PBEsol run on SSe2TeZn4(1 0 0) (space group I-42m, No. 121), film 8.5 angstroms in thickness finished: surface energy = 0.87 J/m²